{"formula": "Ir1 Mn3 Sc2", "sg": "C2/m, No. 12", "xc": "r2SCAN", "heat of formation [eV atom⁻¹]": -0.47}
{"formula": "Ge8 S1 Sb15 Zn8", "sg": "C2, No. 5", "xc": "HSEsol", "heat of formation [eV atom⁻¹]": -0.04}